Calculated properties

formula  space group  case  method  remark  result
KHS  No. 160  Sr substituting for K (Sr_K), on 1 of 12 sublattice sites  HSE06  doubtful: it includes the strain energy of another functional's geometry  substitution energy 0.84 eV
(110) GaAlGe surface  No. 216  6.6 Å slab  GGA-PBEsol  -  theoretical band gap 0.00 eV
Nb2PtGa3  P63/mmc  neutral Pt vacancy, 36-atom cell  GGA-PBEsol  -  density of states within about 0.4 eV of the Fermi level 0.416 states/eV per atom
TaSi2C3  No. 36  -  optB86b-vdW  doubtful: it includes the strain energy of another functional's geometry  formation energy 0.00 eV per atom
Y2Pt4InGa3  No. 115  neutral Y on the Ga site (Y_Ga) (8-fold site), 30-atom simulation cell  r²SCAN  -  density of states within about 0.4 eV of the Fermi level 0.483 states/eV per atom
Ga4Al2P3As3  No. 6  Pb substituting for Al (Pb_Al) (next to 2 As and 2 P), on 1 of 4 sublattice sites  r²SCAN  -  substitution energy 2.53 eV
GeP  -  2D form  GGA-PBEsol  -  ionization potential 5.83 eV
Cs4AuBr3  No. 65  -  HSE12  -  theoretical widest gap near the Fermi level 4.086 eV; theoretical gap between filled and empty levels 4.086 eV